formula & symmetry & system & method & remark & result & measured \\
\hline
Mo3Ge & P4/mmm, No. 123 & - & r2SCAN+SOC & - & formation enthalpy 0.13 eV/atom & Mo3Ge (Pm-3n): formation enthalpy -21 kJ/mol \\
BeMn2O3 & Imm2, No. 44 & - & r2SCAN & not the ground state & atomic volume 10.9 Å³/atom & - \\
K2CdThTe4 & P2/m, No. 10 & - & PBEsol & - & atomic volume 35.2 Å³/atom & - \\
Gd3ScN & Pm-3m, No. 221 & - & HSE06 & - & calculated band gap Eg 0.00 eV & - \\
TaTe4 & P4/mcc, No. 124 & - & PBEsol & - & bulk modulus B 40 GPa & - \\
Ta2AgAl & I4/mmm, No. 139 & - & LDA & - & formation enthalpy -0.01 eV/atom & - \\
Ba4Zr3PbO12 & Im-3m & +1.6% uniaxial strain along [111] & HSE06 & - & calculated band gap Eg 3.88 eV & - \\
In3SbTe2 & Immm & at 2 GPa & vdW-DF2 & - & atomic volume 32.6 Å³/atom & - \\
ordered In0.6Al0.4N & Imm2, No. 44 & - & PBEsol & doubtful & ε∞ (isotropic average) 6.853; orientationally averaged refractive index in the long-wavelength limit 2.618 & - \\
LuPtP & P-6m2, No. 187 & same cell size and shape as YPtP & HSE06 & without LO-TO splitting & highest optical phonon frequency at Γ 322 1/cm & - \\
GaAl2SbAs2 & Imm2, No. 44 & - & PBEsol & - & VRH shear modulus G 36.33 GPa; Hill-averaged Young's modulus 91.75 GPa; Poisson's ratio (Voigt–Reuss–Hill average) 0.263; HV (empirical estimate) 5.486 GPa; longitudinal sound velocity vl (polycrystalline) 5.056 km/s & - \\
Hg2Cd2Se2TeS & P1 & - & AM05 & - & atomic volume 29.4 Å³/atom & - \\
BeZnO2 & I-42d & - & optB88-vdW & - & calculated band gap Eg 2.90 eV & - \\
ordered Al0.75Ga0.25Te0.25Se0.5S0.25 & Pm, No. 6 & - & rev-vdW-DF2 & doubtful: it includes the strain energy of another functional's geometry & E_mix (ref. Ga4TeSe2S and Al4TeSe2S, both Pm) -15.93 meV/atom & - \\
HfCo2Si2 & I4/mmm, No. 139 & - & r2SCAN & - & ρ × λ parallel to the c axis 8.518 10⁻¹⁶ Ω m² & - \\
LaCd & Cmcm, No. 63 & - & HSE06 & without LO-TO splitting & highest optical phonon frequency at Γ 135 1/cm & - \\